At the r2SCAN meta-GGA level, CsHf3Bi4Sb in P6/mmm shows a computed bandgap energy of 0.00 eV.
According to r2SCAN meta-GGA, the (10-11) surface of AlB2-type niobium diboride has a workfunction of 4.36 eV. Measurements on NbB2 (P6/mmm) find a work function of 3.65 eV (probably effective work function, thermionic emission).
At the HSE06 hybrid DFT level, MgB2C2 in Pbcn shows a computed E_g (direct) of 1.80 eV.
According to r2SCAN meta-GGA, BPON2 in P21 has a formation enthalpy of -1.32 eV atom⁻¹.
At the r2SCAN+rVV10 level, PdRb₄ in P-3m1 shows a modulus of rigidity (G) of 2 GPa and a modulus of elasticity of 5 GPa.
At the DD-r2SCANH with spin-orbit coupling level, GaRb₂CsOS₂ in P2₁/c shows a computed bandgap energy of 5.13 eV.
At the ensemble Monte Carlo (on r2SCAN's valleys corrected by HSE06) level, InNaP₂ in P-42₁m shows an electron drift velocity v_d at E = 100 kV/cm of 0.75 10⁷ cm/s.
According to r2SCAN+DMFT at 600 K with a fixed double counting, IrCo₃ in Pm-3m has a DMFT luminous transmittance of a 10 nm thick metallic film of 15 %, a paramagnetic gap from the DMFT optics calculation of 0.0 eV, a DMFT optical conductivity integrated up to 0.5 eV, normalized to the band-structure value of 79 %, a DMFT absorption coefficient at 5000 nm of 61.6 per μm, a reflectance at a wavelength of 5000 nm from dynamical mean-field theory of 94 % and a solar-weighted absorptance of a smooth, flat surface from dynamical mean-field theory of 21 %.
According to r2SCAN meta-GGA, Be2Si5H10 in P-1 has a computed bandgap energy of 2.75 eV.
At the r2SCAN meta-GGA level, the (001) surface of Sr2HfO4 in Pbam shows a surface formation energy of 1.10 J/m2.
At the r2SCAN+rVV10 level, Sr2LaO3 in I4/mmm shows a formation enthalpy of -3.03 eV atom⁻¹.
At the r2SCAN meta-GGA level, the (111) surface of fluorite-type copper dialuminide in Fm-3m shows a workfunction of 4.43 eV.
At the r2SCAN meta-GGA level, the (110) surface of LiCuTe in F-43m shows a surface formation energy of 0.54 J/m2.
At the r2SCAN meta-GGA level, Rh₃AcO₆ in C2/m shows a volume per atom of 13.9 Å^3/atom.
At the r2SCAN, at 300 K with vibrations level, Zn₄Cu₂Li₃ in P-3m1 shows a vibrationally corrected r²SCAN volume at room temperature of 13.33 Å^3/atom.
At the HSE06 hybrid DFT level, LiVS2 in P63/mmc shows a computed bandgap energy of 1.59 eV.
At the Boltzmann equation in r2SCAN level, Pt₄Cu₂SiB₂S₁₀ in Pmna shows a wave-like tunneling fraction of the lattice thermal conductivity at room temperature from the Boltzmann transport equation with r2SCAN of 2.63 %, a mean fractional phonon linewidth ⟨Γ/ω⟩ at room temperature from r²SCAN of 0.8 % and an average lattice thermal conductivity at room temperature from the Boltzmann transport equation with r2SCAN of 13.21 W/mK.
At the DFT (PBEsol) level, GaBe₇FeB in R-3m shows a volume per atom of 8.5 Å^3/atom.
At the r2SCAN+rVV10 level, Bi₃Pb in P-3m1 shows a density of 9.98 g/cc, an energy relative to competing phases of 12 meV atom⁻¹, an energy of cohesion of 2.67 eV atom⁻¹ and a density of states at the Fermi energy of 0.10 per eV per atom.
At the r2SCAN+rVV10 level, MgBeSe2 in P-4m2 (temperature: 300, grain: 20) shows a κ_L along the highest-κ direction at room temperature (r2SCAN, BTE) of 27.66 W/mK, an isotopically pure average lattice thermal conductivity at room temperature (r2SCAN, BTE) of 27.82 W/mK, a four-phonon contribution to the total scattering rate of heat-carrying phonons at room temperature (BTE, r2SCAN) of 8.0 %, a Λ_50 at room temperature (phonon BTE, r2SCAN) of 87.2 nm, a r2SCAN phonon thermal conductivity in the a direction at room temperature from Boltzmann transport theory of 27.66 W/mK and a lattice thermal cond. κ_latt ∥ b (T = 300 K, r2SCAN, Boltzmann eq.) of 27.66 W/mK.
According to r2SCAN meta-GGA, LiAl5S8 in P-4 has a formation enthalpy of -1.28 eV atom⁻¹.
At the r2SCAN meta-GGA level, TaBiTeO₆ in Pna2₁ shows a volume per atom of 14.3 Å^3/atom.
At the r2SCAN meta-GGA level, GaCdTlRb₂Se₄ in P2₁2₁2₁ shows a volume per atom of 32.1 Å^3/atom.
According to r2SCAN meta-GGA, In₄Rh₃Ru in P4/mmm (spin-orbit: if heavy) has a 300 K resistivity of 8-nm-wide square nanowires from r2SCAN, corrected for spin-orbit interaction where applicable of 36.4 μΩ cm.
According to HSE06 hybrid DFT, Pb10Hf3Sn7O30 in R3 has a computed bandgap energy of 3.94 eV.
At the r2SCAN meta-GGA level, HfTiB4 in P6/mmm shows a volume per atom of 9.2 Å^3/atom.
At the r2SCANh level, LiNb(BO3)2 in R-3 shows a static dielectric constant κ of 21.7.
According to r2SCAN with independent particles and HSE06's gap, where absorption reaches 1 per μm, rutile titania (remark: 0.51 eV above the gap) has a photon energy at α = 1 × 10⁴ cm⁻¹ of 3.89 eV.
According to r2SCAN meta-GGA, Mg3Ti2AlB12 in P6mm (spin-orbit: if heavy) has an electron-phonon-coupling-weighted log-average phonon energy of 62.4 meV, an intrinsic coherence length ξ_0 (r²SCAN, SOC-corrected where applicable) of 2349 nm, a relative width of the superconducting gap distribution on the Fermi surface in r2SCAN, with any spin-orbit coupling correction of 629 % and an electron–phonon coupling constant times mean square phonon energy (r2SCAN, including any spin–orbit correction) of 1780 meV².
At the r2SCAN+rVV10 level, In₂Ru₃Sb₅ in I4/mmm shows a volume per atom of 20.6 Å^3/atom.
According to AMSET (on r2SCAN's bands), rhombohedral GeSe in R3m (wavelength: 1800, thickness: 2500, diameter: 30, bias: 5, gap: HSE06, bands: semilocal) has an electron mobility (μ_e) in the PD of 218.0 cm² V⁻¹ s⁻¹ and a μ_h (photodiode) of 153.7 cm² V⁻¹ s⁻¹.
At the MPB, on r2SCAN with the gap of HSE06 level, MgCu₂SiSe₄ in Pmn2₁ shows a minimum pitch between two waveguides at 1310 nm of 1332 nm.